With DD-RSH-CAM, we obtain for a Ru dopant on a Ga site in ordered Ga₀.₈₇₅Al₀.₁₂₅As [F4̄3m, no. 216] (atomically ordered alloy, substitution at the 4a Wyckoff site, 4 neighbouring As atoms, average site–As distance 2.46 Å) (remark: spin-orbit coupling matters here, and is left out; less sure for a partly filled d or f shell) an ε(+1/0) − Ev of 0.69 eV and an Ec − ε(+1/0) of 1.02 eV. With LAK ΔSCF on r2SCAN geometries, we obtain for an O atom (bonded to 2 Ta at 1.90 to 2.05 Å with an angle of 130°; 1.8 Å from the defect's centre; 3.2 Å into the amorphous Ta2O5 from the electrode's outer plane) at an O vacancy (1.9 Å into the amorphous Ta2O5 from the electrode's outer plane) in a stack of a-Ta₂O₅ between two TiN(001) contacts (5.2 extra O/nm²) (remark: atoms' shifts narrowly missed their lab check; one small model of the interface; a lower structure may be missing) an O 1s chemical shift relative to the same atom in the absence of the defect of 0.58 eV. Calculations on tin replacing iridium at the 60-degree (1/2)⟨110⟩ dislocation in Ir [Fm3̄m, no. 225] (slip vector 1/2⟨110⟩ on (111), line sense along ⟨110⟩, one defect per 8.1 Å of dislocation length) with GGA-PBEsol yield a separation between the most favourable binding site and the centre of the dislocation core of 3.6 Å. With r2SCAN ΔSCF on r2SCAN+rVV10 geometries, we obtain for a surface Rh atom (bonded to 9 Rh, and to C of the adsorbate; 0.1 Å above the adsorbate-free surface's top heavy atom) beside intact adsorbed CoCp2 on clean Rh(111) surface (coverage 1.01 × 10¹⁴ cm⁻²) (remark: its lab check passed, but had no case like this; partly dissociated, with a bond stretched by over 18%; includes a rearrangement of the slab) a Rh 3d5/2 binding energy (referenced to the Fermi level, calibrated to one measured line) of 307.03 eV, a Rh 3d5/2 BE shift from the substrate signal of -0.19 eV, a Rh 3d5/2 CLS in the initial-state approximation, relative to the substrate peak of -0.42 eV and a final-state (screening) contribution to the Rh 3d5/2 binding energy shift from the substrate line of 0.23 eV. Calculations on a cell of 16 CaO formula units in the NaCl structure with 2 Be substituting for Ca (one quasirandom cell at its zero-stress lattice parameters, P1̄ space group, pseudocubic axes ordered a ≤ b ≤ c) with PBEsol on r2SCAN+rVV10 geometries (remark: not checked against measurements) yield an average oxygen Born charge along a of -2.25 e, a bb component of the Born effective charge tensor averaged over O sites of -2.25 e and a mean Born effective charge Z*cc of O of -2.25 e. With rev-vdW-DF2, we obtain for the reaction Ni(Me-amd)2* → Ni(Me-amd)* + Me-amd* on Al/Ni-terminated NiAl(110) precovered with 11.0 H per nm² (1.64 nm² cell, Me-amd: N,N'-dimethylacetamidinate) (remark: this method missed its lab check on clean surfaces' barriers; the barrier may be far too high, as the path may not begin at the reactant's lowest pose; it binds differently on the clean surface) a ΔΔE_TS (covered − clean, each vs. gas phase) of 0.91 eV. Calculations on the reaction O-H* + AlMe3 → O-AlMe2* + CH4 (first ligand exchange) on α-quartz SiO₂(0001) carrying 9.7 geminal silanols per nm² of surface (1.44 nm² slab cell) with transition-state theory on rev-vdW-DF2//r2SCAN+rVV10 (remark: r2SCAN+rVV10 missed its lab check on barriers) yield a log10 r (r in s⁻¹ per free site), from the gas phase at 1 Torr and 100 °C of 3.6, a log10 r (r in s⁻¹ per free site), from the gas phase at 1 Torr and 200 °C of 2.6, a log10 r (r in s⁻¹ per free site), from the gas phase at 1 Torr and 300 °C of 2.0, a log10 r (r in s⁻¹ per free site), from the gas phase at 1 Torr and 400 °C of 1.6, a log₁₀ of the first-order rate constant for reaction from the adsorbed state, in s⁻¹, at 100 °C of 6.7 and a log₁₀ of the first-order rate constant for reaction from the adsorbed state, in s⁻¹, at 200 °C of 7.9. With r2SCAN-D4//ωB97X-D3(BJ), we obtain for the gas-phase ligand exchange Ti(N(CH3)2)3Cp + AlH3 → TiH(N(CH3)2)3 + AlH2Cp (remark: not checked against measurements) a 298 K enthalpy of the transition structure for elementary step 1 of 2 on the singlet PES relative to infinitely separated reactants of -4.1 kJ mol⁻¹. Calculations on the reaction O-H* + VO(OiPr)3 → O-VO(OiPr)2* + iPrOH (first ligand exchange) on hydroxylated α-Al2O3(0001), with 15.3 bridging OH per nm² (1.37 nm² cell) with r2SCAN+rVV10 (remark: not checked against measurements) yield a pre-reaction adsorption energy, negative when bound of -1.52 eV, a reaction energy after desorption of the gaseous product, relative to the separated reactants of -0.59 eV, an energy of the separated products relative to the separated reactants, at the best site found of -0.74 eV, an energy of reaction from isolated reactants to adsorbed products, before any product desorbs of -0.93 eV and a product desorption energy of 0.34 eV. Calculations on an O atom (bonded to 3 Al at 1.79 to 1.83 Å; 3.2 Å from the defect's centre; 2.9 Å into the amorphous Al2O3 from the interface at the Ga face (0001) of Al0.25Ga0.75N) at a Ga dangling bond (backed by three N) with added F (charge 0; 0.2 Å into the Al0.25Ga0.75N from the interface at the Ga face (0001) of Al0.25Ga0.75N) in a stack of Al₂O₃ on (0001)-oriented Al₀.₂₅Ga₀.₇₅N with r2SCAN ΔSCF on HSE06 geometries (remark: atoms' shifts narrowly missed their lab check; one small model of the interface; the glass has partly ordered) yield an O 1s chemical shift relative to the same atom in the absence of the defect of -0.28 eV. With RPBE on r2SCAN geometries, we obtain for Nb on Hf's site in amorphous Hf41Si11N48 (mean over sites) (remark: not checked against measurements; a learned potential made the glass; sites were chosen for an easy hop of the host's atom) a binding energy to a neighboring Hf vacancy (positive = attractive) of -0.28 eV. With DD-PBE0 on HSE06 geometries, we obtain for Mo on Sn's site in rutile SnO2 [P42/mnm] (charge 0, spin 1, about C2h symmetry, nucleus: Sn with 6 O at 2.06 to 2.08 Å, 3.2 Å from the atom with the most spin, mean of 2 alike) (remark: the isotropic part lacks core polarization) an a_iso(¹¹⁹Sn) of -381 MHz and an A_dip(¹¹⁹Sn) (A∥ = A_iso + 2A_dip) of -4.94 MHz. Calculations on a freestanding (100)-oriented nonpolar Pbcn ZrO₂ thin film with a thickness of 6 cation layers (O exchanged for NH on both surfaces at 1 per 29 Å² each, indexed to lattice parameters 5.0, 5.6 and 5.2 Å) with r2SCAN+rVV10 (remark: not checked against measurements) yield a parent-crystal ΔE vs. bulk monoclinic (P21/c) of 142.5 meV per cation. With LAK on r2SCAN geometries, we obtain for GaN (P63mc) with Hg on 1.39% of the Ga sites (6.1×10²⁰ cm⁻³) (periodic array of neutral dopants, at the undoped r2SCAN lattice, no spin-orbit coupling) (remark: not checked against measurements; its carriers are neither clearly free nor bound; the valence band edge is ill-defined) a calculated VBM-referenced mean energy of the in-gap impurity band (IB) for minority spin of 0.17 eV, a calculated E_bottom(in-gap impurity band, minority spin) − E_VBM of 0.09 eV, a calculated top of the minority-spin in-gap impurity band relative to the VBM of 0.26 eV, a percentage occupancy of the spin-down (minority) impurity band in the gap of 51 %, a fraction of the minority-spin in-gap impurity band localized on Hg of 15 % and a degree of localisation of the minority-spin in-gap impurity band on the atoms neighbouring Hg of 40 %. With HSE, we obtain for a Be interstitial in zinc-blende BN (ground-state configuration along the migration path) (remark: not checked against measurements) a one third of the trace of the isotropic elastic dipole tensor, Tr(P)/3, in the +2 charge state with the Fermi energy at the valence-band edge (positive if the defect expands the lattice) of 16.3 eV. With r2SCAN+rVV10, we obtain for a single Si atom adsorbed on monolayer 1T-PtSe₂ (remark: this method missed its lab check on barriers; the adatom is metastable, as it's lower once it enters or rearranges the surface; it may sink or react before it hops; the program warned about an electronic state) a hopping diffusion barrier E_hop along the lowest-barrier direction of 0.936 eV. With r²SCAN, we obtain for the vacancy-O pair (V_{C}–O_{C}) in 4H-SiC [P6₃mc, no. 186] (at the h site of C and the k site of C, spin moment 1 μB in charge state +3 and 0 μB in charge state +2) (remark: one charge is never the lowest (negative U); the pair isn't bound at some charges; one charge would lose its carrier to a band) a generalized coordinate change ΔQ, charge states +3/+2 of 1.33 amu^½ Å and a max. atomic displacement, +3/+2 of 0.15 Å. Calculations on a shorted capacitor of polar (Pca21) HfO2 (001) between CoAl(110) electrodes (8 cation planes thick, CsCl-type CoAl strained to fit the film, abrupt single-domain model, polarization counted from cubic fluorite) with LDA on r2SCAN+rVV10 geometries (remark: not checked against measurements; the electrode is strained by up to 7.3%) yield an E⊥ in the film (normal to the film plane, negative if opposing P) of 6.8 MV/cm. With HSE06 ΔSCF on r2SCAN geometries, we obtain for the Be-Sc pair (Beᵢ–Sc_{Ga}) in GaN (charge +2, atom: N with 1 Be at 1.63 Å, 3 Ga at 2.02 to 2.03 Å and 1 Sc at 2.16 Å, 1.6 Å from the defect) (remark: such values missed their lab check) a N 1s core-electron binding energy shift (ΔCEBE) relative to the pristine lattice of 1.21 eV. Calculations on the recoil ejection of TiO from the surface of (100) surface of TiN, initially bare, where 5.6 N per nm² are each replaced by 2 O (collective outward surface-normal recoil of 13.95 eV on TiO with its co-shared ligands, 3 Ti-N, 2 Ti-O and 1 O-Ti substrate bonds, Ti 1.77 Å below the highest atom, 0.71 nm² cell, 0 K, one trajectory) with r2SCAN molecular dynamics yield a max. displacement in the slab as the TiO group gets clear of 0.51 Å. Calculations on an ordered monolayer of C6H6O (R-OH → RO* + ½ H2, R = phenyl) on bare Pt(111) surface (molecules packed at 5 per nm², 2 to a cell) with BEEF-vdW on rev-vdW-DF2 geometries (remark: this kind of calculation missed its lab check; such changes were mostly too negative) yield a work function shift ΔΦ on coating of -1.52 eV. With harmonic transition-state theory on r2SCAN+rVV10//rev-vdW-DF2, we obtain for the dissociation of adsorbed H₂O into adsorbed OH and H on Cl-precovered Mo(321) (7.2 Cl atoms per nm²) (simulation cell of 1.11 nm² in the surface plane) (remark: the same calculation in rev-vdW-DF2 missed its lab check on clean surfaces' barriers; any barrier to entering the layer is left out) a log10 γ (reaction probability per gas-phase collision with the surface, no blocking by the layer, 300 °C) of 0.0. Calculations on the N-Al pair (N_{O}–Al_{Ge}) in α-quartz GeO₂ (charge-state-specific ground-state geometry) with HSE (remark: the pair may not be bound; the supercell may bias an open shell's anisotropy; not checked against measurements) yield a rate of change of the formation energy with equibiaxial tensile strain in (001), charge -1, Fermi level at the top of the valence band of -37 meV/%, a strain sensitivity of the defect formation energy under [100] uniaxial tensile stress, signed minimum over orientations (q = -1, Fermi level at VBM) of -27 meV/% and a max ∂E_form/∂ε for [100] uniaxial stress, tension positive, maximum taken over orientations, charge state q = -1, εF = VBM of -3 meV/%. With r2SCAN on HSE06 geometries, we obtain for the W-C pair (W_{Hf}–C_{O}) in ordered Hf₀.₅Zr₀.₅O₂ [Pc, no. 7] (polar orthorhombic phase, Hf and Zr in alternate (001) planes, charge +1, spin 1/2, on the O site with 2 Hf and 1 Zr at a mean 2.11 Å, about C1 symmetry, nucleus: Zr with 6 O at 2.03 to 2.26 Å and 1 C at 2.36 Å, 2.36 Å from the atom with the most spin) (remark: hardly checked against measurements for such a metal; this charge is never the stable one; the isotropic part lacks core polarization; in a test radical the isotropic part was over 25% off the all-electron value) a ⁹¹Zr anisotropic hyperfine coupling constant b (A∥ = a + 2b) of -0.50 MHz.